{"compound": "MoCl/Mo3Si(110) (Si-terminated)", "method": "rev-vdW-DF2", "remark": "this method missed its lab check", "ΔEf (vs. Mo(s), HCl(g), H2(g)) [eV]": -0.79}
{"compound": "model 2 of the SiO2/Si(001) interface", "system": "Si atom (bonded to 1 O at 1.69 Å and 3 Si at 2.36 to 2.42 Å; 2.8 Å from the defect's centre; 2.6 Å into the Si from the interface) at a regular Si-Si bond with added Cl (charge -1; 1.1 Å into the Si from the interface) in a stack", "method": "r2SCAN ΔSCF on HSE06 geometries", "remark": "atoms' shifts narrowly missed their lab check; one small model of the interface; the passivant doesn't stay bonded at the defect; the frozen core made Si's shifts 12% too large in test molecules", "ΔBE (Si 2p, same atom, with defect minus without) [eV]": -0.38}
{"compound": "rock-salt magnesium oxide", "system": "point defect S_O, net magnetization 0 μB (q = +4), 1 μB (q = +3)", "method": "HSE06", "remark": "one charge is never the lowest (negative U); an unsure charge correction; the carrier changes its orbital on the way; one vibration describes it poorly; from an extrapolated curve; such barriers missed their lab check, and real ones can be far lower", "classical electron capture barrier at charge +4 from the configuration coordinate diagram [eV]": 0.92, "electron capture barrier from Marcus theory (initial charge state +4) [eV]": 0.40, "Marcus barrier for valence-band hole capture by the +3 charge state [eV]": 0.30}
{"compound": "0.25 ML O(hcp)/Ru(0001)-(2×2)", "system": "C atom (bonded to O, and to Ru of the surface) of intact adsorbed CO, adsorption density 0.99 nm⁻²", "method": "RPBE ΔSCF on r2SCAN+rVV10 geometries", "Fermi-referenced C 1s XPS binding energy calibrated to a single measured peak [eV]": 285.44}
{"compound": "ZB gallium arsenide", "system": "point defect Fe_i, charge state +1, 3 unpaired electrons, free-carrier scattering neglected, defect concentration 1 × 10²⁰ cm⁻³", "method": "PBEsol (partly with r2SCAN force constants) + T-matrix and Boltzmann transport", "remark": "the same calculation in r2SCAN missed its lab check on dopants that give free carriers; the defect's scattering is probably a little low; leaves out scattering by the defect's spin or reorientation; rough, as an atom is too loosely held to be harmonic; sensitive to a small gap between the defect's levels", "lattice thermal conductivity at 300 K with a boundary scattering length of 20 nm [W m⁻¹ K⁻¹]": 4.86, "lattice thermal conductivity at 300 K with a boundary scattering length of 100 nm [W m⁻¹ K⁻¹]": 8.90, "lattice thermal conductivity at 300 K with a boundary scattering length of 1000 nm [W m⁻¹ K⁻¹]": 13.3}
{"compound": "vacancy-compensated Cr-doped Pca2₁ Hf0.5Zr0.5O2, Cr on 12.5% of cation sites and vacancies on 3.12% of O sites", "system": "0 GPa, Hf14Zr14Cr4O62 quasirandom supercell, single configuration, single domain, 1-axis on the long axis, 3-axis on the polarization vector as defined from cubic fluorite", "method": "r2SCAN+rVV10", "remark": "not checked against measurements", "d33 [pm/V]": -5.1, "d31 [pm/V]": -2.5, "d32 [pm/V]": -1.3, "d15 [pm/V]": -2.5, "d24 [pm/V]": 5.7, "effective d33,f of a film clamped by its substrate, along c [pm/V]": -6.23}
{"compound": "amorphous indium zinc oxide with an atomic In:Zn ratio of 1:3", "system": "O atom (bonded to 2 In and 2 Zn; 2.87 Å from the defect) at interstitial H (charge -1; as a hydroxyl; nearest metals Zn at 2.6 Å, In at 2.7 Å, In at 2.8 Å, Zn at 2.9 Å and Zn at 2.9 Å)", "method": "LAK on r2SCAN geometries", "remark": "such values missed their lab check; a learned potential made the glass; it may ionize in a larger cell; metals trap two of the electrons, and in HSE06 such forms are almost never as stable as charge +1; the sign means little, as η is near 1", "¹⁷O quadrupolar coupling constant C_Q [MHz]": 1.86}
{"compound": "chlorinated monoclinic HfO2(-111), with 9.2 Cl per nm²", "system": "reaction Hf(C2H5)2* + 2 Cl* → Hf vacancy + HfCl2(C2H5)2(g) at a top Hf atom (originally bonded to 4 O and 3 Cl), 1.31 nm² cell", "method": "RPBE//r2SCAN+rVV10", "remark": "not checked against measurements; includes the strain of a crowded layer; may include a rearrangement of the surface", "E_des of the etch product [eV]": -0.46}
{"compound": "the reaction SiBr3N(CH3)2* → N(CH3)2* + SiBr3* on Si-terminated tetragonal MoSi2(112)", "method": "RPBE//rev-vdW-DF2", "remark": "only an estimate, as no saddle converged", "transition-state level on the energy profile, with the gas-phase reactant as zero [eV]": 1.21}
{"compound": "interstitial Cl in amorphous In-Ga-Zn oxide (In:Ga:Zn = 1:2:1)", "system": "at a site where it rests at charge -1 as a chloride ion, with Cl bonded to Zn at 2.41 Å, Ga at 2.43 Å, Fermi level at the conduction band minimum, against ½Cl2", "method": "HSE06 (relaxed in HSE06)", "remark": "a learned potential made the glass; not checked against measurements; one site in one model; includes a lasting rearrangement of the glass", "E_form, charge state -1 [eV]": -0.66}
{"compound": "a-InGaZnO (In:Ga:Zn = 2:1:2)", "system": "O atom (bonded to 1 In, 1 Ga and 2 Zn; 2.85 Å from the defect) at interstitial H (charge +1; as a hydroxyl; nearest metals Zn at 2.4 Å, In at 2.5 Å, Ga at 2.5 Å, Ga at 2.5 Å and Zn at 2.6 Å)", "method": "r²SCAN", "remark": "such values missed their lab check; a learned potential made the glass; the sign means little, as η is near 1", "¹⁷O quadrupolar coupling constant C_Q [MHz]": -2.62, "electric field gradient asymmetry parameter": 0.91}
{"compound": "molybdenum", "space_group": "Im-3m", "system": "unsupported 1.12-nm-thick nanosheet with (110) faces, made, 5 ML, T = 300 K, I ∥ [001]", "method": "PBEsol + non-self-consistent spin-orbit coupling on rescaled r2SCAN geometries", "remark": "not checked against measurements", "G_ball/W (ΔEF = -0.2 eV) [G₀/nm]": 19.0, "G_ball/W (ΔEF = -0.1 eV) [G₀/nm]": 19.2, "G_ball/W (ΔEF = +0.1 eV) [G₀/nm]": 22.3, "G_ball/W (ΔEF = +0.2 eV) [G₀/nm]": 25.1}
{"compound": "reaction CuCl* → Cu* + Cl* on Al-terminated θ-CuAl2(001) precovered with 3.4 CH3CH(CH2)CH3 per nm²", "system": "A = 1.46 nm²", "method": "RPBE//rev-vdW-DF2", "remark": "this method puts whole depositions too far uphill; the surface itself rearranges", "ΔE_rxn (species adsorbed separately) [eV]": -0.80}
{"compound": "aqueous cleavage of the Si-O bond of Si(OSiH3)(OH)2-OSiH3 (a cluster model of SiO2) by water (helped by acetic acid)", "system": "3 additional explicit water molecules, 1 M etchant, associative mechanism", "method": "LC-ωPBE-D3(BJ)/SMD//B3LYP-D4", "remark": "this method missed its lab check; the change with temperature is unreliable", "log10 of the Eyring rate constant per bond (s⁻¹) at 80 °C and 1 M etchant": -0.5}
{"compound": "stack of Al2O3 on As-terminated In0.5Ga0.5As(001)", "system": "interface 1, the upper As-terminated (001) face of In0.5Ga0.5As against Al2O3", "method": "TASK", "remark": "one small model of the interface; the alloy is an ordered stand-in; the same calculation in HSE06 missed its lab check", "ΔEV = EV(In0.5Ga0.5As) − EV(a-Al2O3) [eV]": 3.77, "conduction-band discontinuity ΔEc, amorphous Al2O3 minus In0.5Ga0.5As [eV]": 1.52}
{"compound": "gas-phase dissociative ionization e⁻ + Al(vinyl) → Al⁺ + C2H3 + 2 e⁻", "method": "r2SCAN-D4//ωB97X-D3(BJ)", "remark": "not checked against measurements", "thermochemical threshold at 0 K [eV]": 9.32}
{"compound": "gas-phase reaction HCl + Si(OCH3)(OSiH3)3 → Si(OH)(OSiH3)3 + CH3Cl", "system": "second reactant: a molecular model of a methoxy group; surface modeled: silica", "method": "transition-state theory with Eckart tunneling on ωB97M-V//ωB97X-D3(BJ)", "remark": "not checked against measurements", "base-10 logarithm of the high-pressure-limit probability of reaction per collision at 100 °C": -36.8, "base-10 logarithm of the high-pressure-limit probability of reaction per collision at 200 °C": -30.0, "base-10 logarithm of the high-pressure-limit probability of reaction per collision at 300 °C": -25.5, "base-10 logarithm of the high-pressure-limit probability of reaction per collision at 400 °C": -22.4}
{"compound": "gaseous B(SiH3)", "system": "name: (silyl)boron", "method": "ωB97M-V//ωB97X-D3(BJ)", "remark": "not checked against measurements", "anion VDE [eV]": 1.06}
{"compound": "α-quartz silica", "space_group": "P3_221", "system": "F_O-V_Si complex, defect charge -3, C1 point symmetry", "method": "RPBE at r2SCAN's lattice", "remark": "further local modes may be missing", "F-Si bond distance at the defect site [Å]": 1.584}
{"compound": "Si0.5Ge0.5(100), with OH on each dimer's Si and H on its Ge, on alternate sides of the row", "system": "etch step (*Ge)(*GeH)(*Si)Si(OH) + HBr(g) → (*Ge)(*GeH)(*Si)SiBr + H2O(g) (HBr replacing OH), at the Si that starts bonded to O at 1.66, Si at 2.36, Ge at 2.40 and Ge at 2.47 Å, whose 1.66 Å bond breaks, 1.22 nm² cell", "method": "r2SCAN+rVV10", "remark": "its k-points omit Γ, so the gap may be too wide; one random arrangement of the alloy", "vacuum-aligned lowest unoccupied level of the product slab, free of gaseous products [eV]": -3.43}
{"compound": "low-density amorphous InGaZnO4 (5.53 g/cm³)", "system": "Ga atom (bonded to 4 O at 1.82 to 1.87 Å) (the higher in coupling of 2 such), defect-free, melt-quenched sample 8", "method": "LAK on r2SCAN geometries", "remark": "such values missed their lab check; a learned potential made the glass", "⁷¹Ga quadrupolar coupling constant C_Q [MHz]": 14.9}
{"compound": "interstitial N2 in a-InGaZnO with In:Ga:Zn = 2:3:1", "system": "site next to a void, relaxing at q = 0 to an N2 molecule with no N–metal bonds, Fermi level at the CBM, referenced to gas-phase N2", "method": "HISS", "remark": "a learned potential made the glass; not checked against measurements; without dispersion; one site in one model", "E_form, charge state 0 [eV]": 1.39}
{"compound": "rhombohedral Sb2Te3", "space_group": "R-3m", "system": "interstitial P", "method": "HSE06", "remark": "a lower state may be missing; this method missed its lab check", "upper limit of the stable charge-state range [e]": 0.00, "lowest stable charge state q [e]": -1}
{"compound": "amorphous gallium zinc oxide with an atomic Ga:Zn ratio of 5:1", "system": "O atom (neighbours Ga at 1.89 Å (which has 4 O), Ga at 1.89 Å (3 O), Ga at 1.90 Å (4 O); 3.35 Å from the defect) at an O vacancy holding one H (charge 0; as H on metal; the missing O was bonded to 3 Ga; nearest metals Ga at 1.7 Å, Ga at 1.9 Å, Ga at 2.1 Å, Ga at 3.4 Å and Ga at 3.5 Å)", "method": "r²SCAN", "remark": "a learned potential made the glass; it may ionize in a larger cell; this form is never the stable one in HSE06", "s-projected atomic spin population (PAW sphere) [electrons]": 0.007, "atomic p spin population (PAW sphere) [electrons]": 0.024}
{"compound": "amorphous In-Ga-Zn oxide (In:Ga:Zn = 2:1:1)", "system": "O atom (of a hydroxyl; neighbours Zn at 2.03 Å (which has 4 O), In at 2.21 Å (5 O), In at 2.38 Å (7 O); H at 0.969 Å; 0.97 Å from the defect) at an O vacancy holding two H (charge +2; as one H on metal and a hydroxyl; the missing O was bonded to 3 In and 1 Zn; nearest metals Zn at 1.8 Å, In at 2.1 Å, In at 2.4 Å, In at 2.4 Å and Ga at 3.8 Å)", "method": "r²SCAN", "remark": "not checked against measurements; a learned potential made the glass; without the cell's charged background, about 0.2 eV higher per unit of positive charge; with the core hole its sign may differ", "initial-state ΔBE(O 1s) vs. the O mean in the defect-free film [eV]": 1.14, "initial-state O 1s core-level binding energy shift relative to the same atom in the defect-free structure [eV]": 1.86}
{"compound": "HfGa", "space_group": "Pbcm", "system": "structure relaxed with r2SCAN, axes chosen so that a > b > c", "method": "r2SCAN+SOC + Boltzmann transport with a constant relaxation time", "remark": "the same calculation in r2SCAN missed its lab check on Hall coefficients for a constant mean free path; so anisotropic that a polycrystal's value can lie far from the mean", "295 K ordinary Hall coeff. (low field, B along a, − for electrons, + for holes) [×10⁻¹⁰ m³/C]": -5.82, "ordinary Hall coefficient R0 at 295 K in a weak field parallel to b (negative for electron-like carriers) [×10⁻¹⁰ m³/C]": 1.99, "RH (ordinary, B → 0, B ∥ c, T = 295 K, negative if electron-like) [×10⁻¹⁰ m³/C]": -2.56, "orientationally averaged weak-field ordinary Hall coefficient at 295 K [×10⁻¹⁰ m³/C]": -2.13}
{"compound": "a-SiCN:H with 21 at.% H (modeled as Si46N32C26H28)", "system": "one Xe atom, at one supercell's bottleneck, with a closest Xe–H contact of 2.54 Å and its centre 2.21 Å from the nearest atom of the empty host", "method": "transition-state theory on r2SCAN+rVV10", "remark": "not checked against measurements; the glass is a bond-switching model; bonds of the glass change; the gas only turns or shifts at the saddle; uncertain by an order of magnitude or more; a real film may be far more permeable", "base-10 logarithm of the gas permeability of that cell in mol/(m·s·Pa) at 25 °C in the dilute limit": -90.8, "base-10 logarithm of the gas permeability of that cell in mol/(m·s·Pa) at 200 °C in the dilute limit": -62.6, "base-10 logarithm of the gas permeability of that cell in mol/(m·s·Pa) at 400 °C in the dilute limit": -48.3}
{"compound": "wurtzite GaN", "space_group": "P63mc", "system": "Cd on Ga's site next to a vacancy of N, net spin 0 μB at charge +2 and 1 μB at charge +1", "method": "HSE06", "remark": "one charge is never the lowest (negative U); such energies were too low in their lab check", "vertical optical emission energy, conduction band to defect, charge +2 before capture [eV]": 1.61, "vertical absorption energy for exciting a valence band electron to the defect at charge +2 [eV]": 1.60}
{"compound": "bare Ru(0001) versus amorphous Si3N4 with 4.3 NH2 and 4.3 NH per nm²", "system": "initial uptake of bis(ethylcyclopentadienyl)ruthenium after the inhibitor bis(dimethylamino)dimethylsilane (100 Pa; a full layer wherever it stays), precursor at 10 Pa", "method": "transition-state theory on rev-vdW-DF2//r2SCAN+rVV10 (no better than guessing on published processes)", "remark": "this method missed its lab check on sticking probabilities; first steps on ideal surfaces, not a film's selectivity; one patch of a glass that a learned potential made; the slab has a lower form; this approach missed its lab check on selectivity; uptake on Ru(0001) is rough; uptake on Si3N4 is rough", "log10 of the uptake rate ratio of Ru(0001) to Si3N4 at 150 °C": 17.5, "log10 of the uptake rate ratio of Ru(0001) to Si3N4 at 250 °C": 14.2, "log10 of the uptake rate ratio of Ru(0001) to Si3N4 at 350 °C": 11.9}
{"compound": "bare RuAl(110)", "system": "surface Al atom (bonded to 6 Ru and 2 Al, and to O of the adsorbate; level with the adsorbate-free surface's top heavy atom) beside reacted SOCl2 (split into OS (on Al and Ru) and 2 × Cl (on Al and Ru)), coverage 1.00 per nm²", "method": "PBEsol ΔSCF on r2SCAN+rVV10 geometries", "remark": "its lab check passed, but had no case like this; its calibration, in a metal, may not carry over; other products may be lower", "Fermi-referenced Al 2p3/2 XPS binding energy calibrated to a single measured peak [eV]": 72.29}
{"compound": "4H-silicon carbide", "system": "Ti_Si-H_i complex, 4H polytype, charge -1, Cs symmetry, local vibrational mode: the highest of 3, mainly a stretch of Ti-H", "method": "HSE06 at r2SCAN's lattice", "harmonic vibrational frequency [cm^-1]": 1744}
{"compound": "diamond cubic silicon", "space_group": "Fd-3m", "system": "Fe_i-H_i complex, charge +1, spin 1, about Cs symmetry, nucleus: Si with 4 Si at 2.34 to 2.36 Å and 1 H at 2.41 Å, 4.63 Å from the atom with the most spin", "method": "HSE06", "remark": "the isotropic part lacks core polarization", "²⁹Si a_iso [MHz]": 15.5, "axial component b of the ²⁹Si hyperfine tensor (A∥ = a + 2b) [MHz]": 0.58}